crystal	space group	system	method	result
monoclinic In2Ba3Ge4	C2/m, #12	-	DFT-HSE06	electronic DOS in a window of about ±0.2 eV centered on the Fermi energy 0.071 states/eV per atom
TiSi3TaC5	P3m1	Mo substituting for Ta, 1 in 4	PET-OMAD-S (machine-learned potential)	substitution energy E_sub 1.0 eV